First-principles data

formula & system & method & remark & result \\
\hline
(101) surface of α-cristobalite SiO$_2$ bearing 2.4 trimethylsiloxy and 2.4 OH groups per square nanometer & C atom (in C4H12N2Sn, which has no bond to the surface; bonded to 3 H and N; one of 4 alike) of reacted Sn(NMe2)4 (split into C4H12N2Sn (with no bond to the surface), C2H6N (on Si) and C3H9N (with CH3 from the slab, with no bond to the surface)), coverage 0.61 per nm² & HSE06 ΔSCF on r²SCAN+rVV10 geometries & its lab check passed, but had no case like this; one of several forms of this termination; other products may be lower & core-level C 1s binding energy (from the vacuum level of the adsorbate-free surface, calibrated to one measured line) 289.90 eV \\
uncovered (0001) face of ruthenium & C atom (bonded to 3 H and N; one of 2 alike) of intact adsorbed SiMe3(NMe2), coverage 0.99 per nm² & RPBE ΔSCF on r²SCAN+rVV10 geometries & its lab check passed, but had no case like this & core-level C 1s binding energy (from the Fermi level, calibrated to one measured line) 285.47 eV \\